DFT results

| crystal | symmetry | method | result |
|---|---|---|---|
| Ta6AgAu3 | Amm2 | DFT (r2SCAN) | density of states N(E) averaged over approximately EF ± 0.4 eV 0.556 states/eV per atom; highest zone-center phonon frequency of the computed cell 182.9 cm^-1; alloy formation enthalpy from the I4/mmm parent compounds Ta3Au2 and Ta3Ag2 -6.281 meV per atom |
| Mo3S5Te3Zr | P3m1, no. 156 | rMGGAC | density of states N(E) averaged over approximately EF ± 0.4 eV 0.218 states/eV per atom; spin polarization near EF 24.72 %; largest single-site spin moment (m_max) 0.381 μB |
| AsNSc2 | P4/mmm, no. 123 | DFT (LDA) | density of states N(E) averaged over approximately EF ± 0.4 eV 0.102 states/eV per atom |
| Ca-Ir-Ag compound Ca2Ir2Ag | Immm, no. 71 | rev-vdW-DF2 | density of states N(E) averaged over approximately EF ± 0.4 eV 0.569 states/eV per atom |
| ordered Sr1.5Ca1.5Ag2Zn | C2/m, no. 12 | hybrid DFT (HSE06) | density of states N(E) averaged over approximately EF ± 0.4 eV 0.657 states/eV per atom; highest zone-center phonon frequency of the computed cell 152.5 cm^-1 |
| V-Ni compound VNi2 | Cmcm, no. 63 | r²SCAN+SOC | density of states N(E) averaged over approximately EF ± 0.4 eV 0.791 states/eV per atom; largest single-site spin moment (m_max) 0.512 μB; maximum magnitude of the site-projected orbital moment 0.002 μB |
| Fe2Ge4IrRuSr2 | C222, no. 21 | DFT (PBEsol) | density of states N(E) averaged over approximately EF ± 0.4 eV 0.728 states/eV per atom; spin polarization near EF -45.68 %; Voigt–Reuss–Hill shear modulus 52.72 GPa; polycrystalline Young's modulus (Hill) 133.1 GPa; highest zone-center phonon frequency of the computed cell 288.3 cm^-1; largest single-site spin moment (m_max) 1.312 μB |
| Pd3Cu | Pm-3m | HISS | density of states N(E) averaged over approximately EF ± 0.4 eV 0.587 states/eV per atom |